Computed values

Compound & Space group & Method & Volume [Å³ per atom] \\
\hline
rhombohedral Lu$_2$Ca$_2$O$_5$ & R3m, #160 & r²SCAN & 13.8 \\
rhombohedral AcNaTeF$_2$ & R$\bar{3}$m, #166 & HSE & 22.4 \\
hexagonal ZnHgZr & P6$_3$mc, #186 & GGA-PBEsol & 18.7 \\
tetragonal CeLi$_8$C & P4/nmm, #129 & r²SCAN & 20.5 \\
triclinic TaSiCl$_8$ & P$\bar{1}$, #2 & r2SCAN+rVV10 & 26.6 \\
cubic InGd$_3$C & Pm$\bar{3}$m, #221 & r²SCAN & 24.7 \\
trigonal Bi$_2$Te & P$\bar{3}$m1, #164 & GGA-PBE & 36.2 \\
monoclinic Fe$_2$KF$_6$ & C2/m, #12 & r2SCAN+rVV10 & 15.1 \\